Simulation summary

ωB97X-D3(BJ) gives the abstraction reaction Sn(CH₃)₄ + H → Sn(CH₂)(CH₃)₃ + H₂ in the gas phase a partial atomic charge (Hirshfeld) on Sn in product 1 of 0.51 e, a distance between the two newly bonded H atoms in the second product of 0.76 angstrom and a second-product Mayer bond order for the new H-H bond of 1.00.